Calculated properties

crystal, case, functional, remark, shortest bond from adsorbate N to surface Ta [Å], largest change in Hf-N bond length on adsorption [Å], largest change in C-N bond length on adsorption [Å], largest change in C-H bond length on adsorption [Å]
"Hf(NMe2)4 adsorbed on bare θ-TaN(0001), ending in Ta", "coverage 1.12 per nm², intact", r²SCAN+rVV10, "the surface is metastable, as it has a lower form; at best metastable, as a reacted form is lower in r2SCAN+rVV10", 2.34, 0.131, 0.022, 0.019